[DFT-LDA] AlSc₂N₃ (space group I4/mmm, no. 139): volume per atom = 10.1 Å3/atom
[optB88-vdW] Bi₃InTe₃ (space group R3m, no. 160): volume per atom = 35.2 Å3/atom